* monoclinic Sr₂Y₂(CN₂)₅ in C2/m: r2SCAN enthalpy of formation -0.94 eV/atom
* monoclinic LiSr₂Zn₂GaN₄ in Cm: HSE06 theoretical E_gap 2.15 eV
* trigonal W(AsO₃)(AsO₄) in P3: r2SCAN+U enthalpy of formation -1.63 eV/atom
* Cs2Sc6Te9 in P-62m: r2SCAN+rVV10 G 19 GPa, Young modulus 47 GPa
* rhombohedral Sr₂FeTiO₆ in R3̄m: r2SCAN+U enthalpy of formation -2.84 eV/atom
* KCdP in P63/mmc: HSE06 theoretical E_gap 1.04 eV
* BZT (barium zinc tantalum oxide): r2SCAN G 74 GPa, Young modulus 190 GPa
* tetragonal SmRh₂Ge₂(103) in P4/nmm: r2SCAN work function Φ 4.17 eV
* tetragonal LaVO₄ (lanthanum orthovanadate) in I4₁/a: r2SCAN+rVV10 G 49 GPa, Young modulus 132 GPa
* tetragonal LaCuSb₂(103) in P4/nmm: r2SCAN+rVV10 work function Φ 3.98 eV
* tetragonal TaW₂Al(001) in P4/nmm: r2SCAN surface energy per unit area 1.00 J m-2
* tetragonal HgBe₇Te₈ in P4̄2m: r2SCAN, for one domain at 0 K magnitude of the longitudinal piezoelectric coefficient d_33 along c 0.0 pC/N
* trigonal Nb₃V₈S₂₁ in P3̄: r2SCAN (remark: the magnetic order is undecided) magnetic moment per atom 0.00 μB/atom
* tetragonal Sr₂RuMoO₈ in I4̄: r2SCAN weighted surface energy of the Wulff shape 0.58 J m-2, Wulff area ratio A_{hkl}/A_total for the dominant form 53 %, flatness of the equilibrium crystal shape 1.19, Wulff shape elongation 1, sphericity of the Wulff shape 0.93, formation energy at a particle size of 5 nm -2.221 eV/atom
* Ag2Zn3SiO6 in P31m: HSE06 enthalpy of formation -1.46 eV/atom
* rhombohedral Hf₂Ag₂N in R3̄m: r2SCAN enthalpy of formation -0.71 eV/atom
* orthorhombic Bi₂Mo₃O₁₂ (dibismuth trimolybdenum dodecaoxide) in Pbcn, (100) slab: r2SCAN surface energy per unit area 0.13 J m-2
* Hf8ON2 in C2/m, (11-1) surface: r2SCAN work function Φ 3.46 eV
* tetragonal NiCoN(110) in P4/mmm, slab: large: r2SCAN DFT-r2SCAN adsorption energy of atomic fluorine -0.36 eV
* tetragonal Ca₃Al₂Hf₂SiO₁₂ in I4₁22: HSE06 theoretical min. direct gap 6.48 eV
* orthorhombic Ba₂Ag₂ZnO₂Se₂ in Cmce: r2SCAN G 31 GPa, Young modulus 79 GPa
* monoclinic BaSb₂O₄ in C2/m: r2SCAN enthalpy of formation -1.98 eV/atom
* trigonal Se₂S₇ in P3₁: HSE06 theoretical E_gap 2.98 eV
* calcite-type zinc(II) carbonate(101̄4): r2SCAN surface energy per unit area 0.49 J m-2